We ran GFN1-xTB (tight binding) on Pb₃ZnTe₄ (space group P4̄3m) and found that its C11 is 54.14 GPa, its C12 is 42.50 GPa and its C44 is -12.52 GPa.

When Na₄AgI₅ (space group R3̄m) is calculated with SevenNet-0 (machine-learned potential), the C11 is 18.10 GPa, the C12 is 20.29 GPa, the C13 is 12.89 GPa, the C33 is 27.35 GPa and the C44 is 5.39 GPa.

We ran SevenNet-l3i5 (machine-learned potential) on CsBrF₂ (space group R3̄m) (on the lattice of RbBrF2) (remark: doubtful: it relaxed to a cell whose proportions differ from the given one's by over 8%) and found that its C11 is 29.76 GPa, its C12 is 27.45 GPa, its C13 is 19.73 GPa, its C33 is 10.17 GPa and its C44 is -0.87 GPa.

When SrRhHgGa₂ (space group P4/mmm) is calculated with SevenNet-0 (machine-learned potential), the C11 is 122.5 GPa, the C12 is 33.22 GPa, the C13 is 23.56 GPa, the C33 is 111.6 GPa and the C44 is -3.54 GPa.

We ran PET-MAD-S 1.6 (machine-learned potential) on In2Al3NP4 (space group R3m) and found that its C11 is 68.27 GPa, its C12 is 119.6 GPa, its C13 is 47.18 GPa, its C33 is 184.1 GPa and its C44 is 30.33 GPa.

When Ni₃Ga (space group Fm3̄m) is calculated with MACE-MPA-0 (machine-learned potential) (remark: doubtful: the cell is unstable against strain in DFT), the C11 is 169.8 GPa, the C12 is 180.8 GPa and the C44 is 115.1 GPa.

When Co₂PtPd (space group P4/nmm) is calculated with DFT (PBEsol), the C11 is 432.8 GPa, the C12 is 100.1 GPa, the C13 is 182.2 GPa, the C33 is 320.8 GPa, the C44 is 138.3 GPa and the Poisson's ratio (Voigt–Reuss–Hill average) is 0.294.

We ran PET-OMat-S (machine-learned potential) on MnAl (space group Pm3̄m) (remark: doubtful: the cell is unstable against strain in DFT) and found that its C11 is 149.1 GPa, its C12 is 149.4 GPa and its C44 is 118.5 GPa.

We ran SevenNet-0 (machine-learned potential) on MnPt₂Sb (space group I4/mmm) (remark: doubtful: it relaxed to a cell whose proportions differ from the given one's by over 8%) and found that its C11 is 129.6 GPa, its C12 is 130.3 GPa, its C13 is 132.4 GPa, its C33 is 201.5 GPa and its C44 is -16.11 GPa.

When MgCuSb (space group P6₃/mmc) is calculated with PET-MAD-S 1.6 (machine-learned potential), the C11 is 136.1 GPa, the C12 is 92.06 GPa, the C13 is 27.91 GPa, the C33 is 65.02 GPa and the C44 is -0.56 GPa.

When W (space group I4/mmm) is calculated with DFT-LDA (remark: doubtful: the cell is unstable against strain in DFT), the C11 is 501.8 GPa, the C12 is 229.0 GPa, the C13 is 246.2 GPa, the C33 is 403.3 GPa and the C44 is 32.35 GPa.

When Cs2TaI6 (space group P-3m1) is calculated with MACE-MPA-0 (machine-learned potential), the C11 is 16.38 GPa, the C12 is 7.52 GPa, the C13 is 2.05 GPa, the C33 is 5.36 GPa and the C44 is -0.79 GPa.

We ran MACE-MPA-0 (machine-learned potential) on Ru₂Si (space group Fm3̄m) and found that its C11 is 278.7 GPa, its C12 is 142.6 GPa and its C44 is -2.97 GPa.

When NbNi₂Fe (space group P4/mmm) is calculated with SevenNet-0 (machine-learned potential) (remark: doubtful: the cell is unstable against strain in DFT), the C11 is 167.7 GPa, the C12 is 200.3 GPa, the C13 is 123.0 GPa, the C33 is 255.7 GPa and the C44 is 39.68 GPa.

When UPb (space group Pm3̄m) is calculated with r2SCAN meta-GGA (remark: doubtful: the cell is unstable against strain in DFT), the C11 is 59.22 GPa, the C12 is 75.08 GPa and the C44 is 41.49 GPa.

When BaMgO2 (space group P4/nmm) is calculated with rigid-ion Morse (force field), the C11 is 119.3 GPa, the C12 is 133.8 GPa, the C13 is 30.08 GPa, the C33 is 163.3 GPa and the C44 is 25.26 GPa.